First-principles data

[r2SCAN+rVV10] SbAs3S6 (#2): volume = 24.3 Å³/atom
[the Wannier-Mott model (on r2SCAN's masses and permittivity)] AcInN2 (#194): radius of the exciton by the Wannier-Mott model = 50.5 Å, binding energy of the exciton by the Wannier-Mott model = 0.015 eV